We ran optB88-vdW on substitutional As on the Se site (next to 3 Ta) in SnTaSe4 [P-3m1] (6.25% As) and found that its density of states N(E) averaged over approximately EF ± 0.4 eV is 0.325 states/eV per atom.